When a Zn atom (bonded to 4 O; 3.43 Å from the defect) at an O vacancy holding one H (charge +1; as H on metal; the missing O was bonded to 1 Ga and 2 Zn; nearest metals Ga at 1.7 Å, Zn at 1.9 Å, Zn at 2.9 Å, Ga at 3.4 Å and Zn at 3.4 Å) in amorphous In-Ga-Zn-O (In:Ga:Zn = 1:1:4) is calculated with HSE06 on r2SCAN geometries (remark: such values missed their lab check; a learned potential made the glass; the sign means little, as η is near 1), the ⁶⁷Zn NQCC (C_Q) is 23.6 MHz.

When one Li interstitial in carbon-doped oxide (SiCOH) with one in four bridges being CH$_{2}$ (q = +1, E$_{F}$ = E$_{g}$/2 above the VBM, average of the lowest-energy sites of all cells) is calculated with r²SCAN (remark: not checked against measurements; the glass is a bond-switching model), the dissolution energy relative to bulk Li is -1.08 eV and the insertion energy relative to an isolated Li atom is -2.65 eV.

When MoO(OH) adsorbed on the (110) facet of tetragonal-phase MoSi$_{2}$ terminated by molybdenum and silicon is calculated with optB88-vdW//rev-vdW-DF2 (remark: the same calculation in rev-vdW-DF2 missed its lab check), the formation energy (reference species: Mo(s), H$_{2}$O(g), H$_{2}$(g)) is -1.56 eV.

We ran transition-state theory on rev-vdW-DF2//r2SCAN+rVV10 on the reaction [C6H5N]H* + Hf(NMe2)4 → [C6H5N]Hf(NMe2)3* + HNMe2 (Hf(NMe2)4 = tetrakis(dimethylamido)hafnium) at a full inhibitor layer of aniline (bound by aniline + OH* → C6H6N* + H2O; 2.7 per nm²) on a-TiO$_{2}$ slab with 4.1 surface OH per nm² (at a gas pressure of 10 Pa, in a 1.46 nm² simulation cell) (remark: not checked against measurements; one patch of a glass that a learned potential made; with estimated vibrations) and found that its log10 of the first-order rate constant for reaction of the adsorbed species, in s⁻¹, at 250 °C is -2.6.

We ran rev-vdW-DF2 on r2SCAN+rVV10 geometries on the reaction Al-O + H2O → Al-OH + H-O of one molecule with one Al-O bond in Zr$_{2}$Al$_{2}$O$_{7}$ (amorphous) (for one 2.08 Å bond taken as typical, with O (coordinated to 2 Al and 2 Zr, at 91°, 94° and 109° to the bond) displaced from the attacked Al (5-fold coordinated by O)) (remark: barely checked against measurements; a learned potential made the glass; other bonds change too; probably about 0.2 eV too low, to judge by coupled cluster on molecules; the search is unsure in glasses with a metal) and found that its transition-state energy relative to the gas-phase molecule and pristine glass is 1.78 eV and its E$_{TS}$ − E(lowest state of the molecule beside the bond) is 0.69 eV.

We ran r²SCAN on Cl on O's site in amorphous In-Ga-Zn oxide (In:Ga:Zn = 1:2:1) (at an O site originally bonded to Ga at 1.84 Å, Ga at 1.93 Å, In at 2.10 Å, Zn at 2.30 Å, Fermi level at the conduction band minimum, against ½Cl2 and ½O2) (remark: a learned potential made the glass; not checked against measurements; one site in one model; in a larger cell the conduction band may take its electrons; the ion has left its site, so it's more like an interstitial near a neutral vacancy; includes a lasting rearrangement of the glass) and found that its charged-state formation energy (q = -1) is 3.33 eV.

When the gas-phase dissociation WCpH⁺ → WCp + H⁺ is calculated with ωB97M-V//ωB97X-D3(BJ) (remark: not checked against measurements; a ground state's spin is unsure; a structure keeps a stray imaginary mode), the 0 K dissociation energy is 10.77 eV.

We ran RPBE//rev-vdW-DF2 on Br atom transfer from adsorbed SiBr$_{3}$CH$_{3}$ to the Si-terminated Mo$_{3}$Si(110) surface, leaving SiBr$_{2}$CH$_{3}$* (remark: an adsorbed state has a lower form, perhaps behind a barrier; DFT didn't follow the whole path; the reactant is unbound in this method, so this means little) and found that its activation barrier relative to the adsorbed reactant is 0.38 eV.